Simulation summary

formula  space group  system  functional  result
Au3InAl  P21/m  -  DFT (r2SCAN)  atomic volume 19 Å3/atom
In2NAs  P1  neutral As vacancy (site 1 of 3), 24-atom cell, from the pure elements  PET-OMat-S+D3(BJ) (machine-learned potential)  defect formation energy 1.0 eV